When a neutral interstitial H atom in lithium zinc oxide Li6ZnO4 (P4_2/nmc) (44-atom cell) is calculated with HSE06@PBE, the computed widest gap near the Fermi level is 3.767 eV, the computed gap between filled and empty levels is 1.030 eV, the net spin moment of the cell is 1 μB and the largest spin moment on one atom is 0.159 μB.
We ran ADP (force field) on the (0001) surface of α-Zr (P63/mmc) (15.5 Å film) and found that its surface energy is 0.90 J/m². In the lab, Zr (α (hcp), P63/mmc) shows a mean surface energy of 1.9 J/m².
We ran WC on the (111) surface of cubic SrF2 (Fm-3m) (10.0 Å film) and found that its computed band gap is 6.59 eV.
When an ordered Ga0.2Al0.8As0.8Sb0.2(11-20) slab (R3m) (8.3 Å film) is calculated with optB88-vdW (remark: doubtful: it includes the strain energy of another functional's geometry), the surface energy is 0.77 J/m².
When a neutral N interstitial in PtTe (R-3m) (28-atom cell) is calculated with DFT-PBEsol, the largest shift of a host atom is 0.294 Å.
We ran DFT (LDA) on the (110) face of Li2PdGa intermetallic (F-43m) (10.6 Å film) and found that its density of states within about 0.2 eV of the Fermi level is 0.349 states/eV per atom.
When substitutional As on the Ge site in ordered RuGe0.25Si0.75 (R3) (1 in 4) is calculated with DFT (r2SCAN), the computed widest gap near the Fermi level is 0.253 eV and the computed gap between filled and empty levels is 0.000 eV.
We ran DFT (LDA) on a sheet of H2NiO2 (P-3m1) (2 layers) and found that its hole mass (harmonic mean over directions) is 1.145 m_e and its largest spin moment on one atom is 1.578 μB.
We ran DFT-PBEsol on N substituting for C in rock-salt NbC (Fm-3m) (12.5% N) and found that its density of states within about 0.4 eV of the Fermi level is 0.332 states/eV per atom.
When NiCdZnSn intermetallic (P3m1) is calculated with DFT-PBEsol (remark: without LO-TO splitting), the top optical phonon is 264 cm⁻¹.
We ran DFT (LDA) on the (100) face of arsenopyrite (iron arsenic sulfide) (5.2 Å film) (remark: doubtful) and found that its surface energy is 1.42 J/m².
We ran PBE+D3(BJ) on ordered Al0.375Ga0.625Te0.25Se0.375S0.375 (P3m1) and found that its hole mass (harmonic mean over directions) is 0.299 m_e and its energy of mixing from Ga8Te2Se3S3 and Al8Te2Se3S3 in the P3m1 structure is -10.35 meV/atom.
When the tungsten iridium oxide WIrO4 (I4_1md) is calculated with DFT (r2SCAN) (remark: doubtful), the density of states within about 0.4 eV of the Fermi level is 0.447 states/eV per atom.
When a neutral W self-interstitial in ordered WS0.25Se1.75 (P3m1) (36-atom cell, from the pure elements) is calculated with SevenNet-0 (machine-learned potential) (remark: doubtful: it includes the strain energy of another functional's geometry), the defect formation energy is 3.30 eV.
We ran hybrid DFT (HSE06) on a nanosheet of tin carbide (SnC) and found that its computed band gap is 2.00 eV.
We ran DFT-PBEsol on substitutional S on the N site in In3 N1 P2 (P3m1) (1 in 4) and found that its substitution energy is -2.32 eV.
When CsCl-type AlRu is calculated with DFT-PBE, the density of states within about 0.4 eV of the Fermi level is 0.732 states/eV per atom.
We ran DFT (r2SCAN) on ordered KTa0.5Nb0.5O3 (P4/mmm) and found that its computed widest gap near the Fermi level is 2.159 eV and its computed gap between filled and empty levels is 2.159 eV. In experiments on KTa0.5Nb0.5O3 (alloy), the band gap is 3.6 eV.
When Al2 As4 Ga4 P1 Sb1 (C2) is calculated with GFN1-xTB (tight binding), the shear modulus (Hill average) is 28.34 GPa, the Young's modulus (Hill average) is 73.66 GPa and the highest zone-centre vibration of the computed cell is 360.9 cm⁻¹.
When the (100) surface of SiC (C2/m) (14.9 Å film) is calculated with DFT (r2SCAN), the ionization potential is 4.26 eV. Measurements on SiC (cubic, F-43m) find an ionisation energy of 7 eV (photoemission threshold).
When Mg substituting for Na (site 1 of 3) in Na4TiP2O9 (Cmme) (1 in 8) is calculated with DFT-PBEsol, the net spin moment of the cell is 1 μB and the largest spin moment on one atom is 0.377 μB.
When the beryllium zinc sulfide BeZnS2 (P-4m2) is calculated with GW (G0W0@PBEsol), the computed band gap is 4.21 eV.
When Hf2 O12 Pb4 Sn1 Ti1 (I4mm) is calculated with MACE-MPA-0+D3(BJ) (machine-learned potential), the energy of formation is -2.43 eV per atom.
We ran DFT-PBEsol on substitutional Ga on the Sn site (site 1 of 2) in ordered Sn0.75Ge0.25O2 (Cmmm) (1 in 6) and found that its substitution energy is 1.36 eV.